* SiGe₂N₄ (I4̄2d): DFT (r2SCAN) mixing energy relative to Ge₃N₄ and Si₃N₄ in the I4̄3d structure -4.248 meV per atom